At the r2SCAN+D3(BJ) level, an ultrathin sheet of MoSe2 [P21/m, no. 11] (2 layers) shows an IP of 5.36 eV.
At the PBE level, a (010) slab of monoclinic HfO2 [P21/c, no. 14] (7.8 Å film) shows an IP of 3.78 eV.